Q: What does GGA-PBEsol give for Sr on Si's site in 4H-SiC (P63mc) (4H polytype, quasi-cubic (k) Si site, charge -2) (remark: from a small supercell, whose images affect the defect strongly)?
A: The Sr–C distance to the 3 nearest C neighbors is 2.29 angstrom, the radial force constant kr between Sr and each of its 3 nearest C neighbours is 10.7 eV/Å², the Sr–C distance (4th nearest C atom) is 2.33 angstrom and the bond-stretching force constant k between Sr and its 4th closest C atom is 9.5 eV/Å².